- N replacing O, plus added F, near the interface of an amorphous HfO2 layer on amorphous In2O3, z = 2.3 Å into amorphous In2O3, with z = 0 at interface 1: hybrid DFT (HSE06) (remark: one site in one model; shallow levels aren't counted; includes a wider rearrangement of the stack) stable defect charge at E_F − E_V = 0, with E_V that of a-In2O3 6 e, q at E_F = E_CBM of amorphous In2O3 3 e